DFT results

## Si(100)-(2×1), with one NH2 and one H on each dimer, and every NH2 on the same side of the row, band of the wag of NH2 bonded to Hf and Si (one mode per cell) at the reacting site after the step N-H* + HfCl4 → N-HfCl3* + HCl, 1.2 nm² cell
rev-vdW-DF2 results
remark: the product may have lower forms
ω$_{harm}$: 924 cm⁻¹

## amorphous SiO2 with 4.1 OH per nm², loss peak (mostly the antisymmetric Si-H stretch of SiH3 bonded to O) in the infrared difference spectrum (after less before, reacting groups only, field normal to the surface, 20 cm-1 line width) of the step O-H* + O-SiH3* → (O)2SiH2* + H2 (earlier: SiH3(NiPr2) binds at O-H and loses NiPr2 as HNiPr2), 1.5 nm² cell
r²SCAN+rVV10 results
remark: such values missed their lab check in r2SCAN+rVV10; one small patch, and a learned potential made the glass; the product may have lower forms
ω$_{harm}$: 2258 cm⁻¹